Computed values

low-density a-InGaZnO4 (ρ = 5.24 g/cm³), O atom (neighbours Ga at 1.86 Å (which has 4 O), In at 2.08 Å (4 O), In at 2.12 Å (5 O); 2.5 Å from the defect) at an O vacancy (charge +1; the missing O was bonded to 1 In and 2 Zn; nearest metals Zn at 2.0 Å, In at 2.2 Å, Zn at 2.9 Å, Ga at 3.1 Å and Ga at 3.3 Å) by LAK on r2SCAN geometries (remark: a learned potential made the glass; it may ionize in a larger cell; this form is never the stable one in HSE06) -> net s spin on the atom (in its PAW sphere) 0.012 electrons, net p spin on the atom (in its PAW sphere) 0.034 electrons